Computed values

KInCl₃ (space group R3) (+1% biaxial strain in the (0001) plane, other dimensions held) was studied in r²SCAN, where its lowest ω_opt(Γ) (< 0 if imaginary) equals 49.03 1/cm, its one-third of the trace of the high-frequency dielectric tensor equals 3.054 and its directionally averaged long-wavelength refractive index equals 1.748.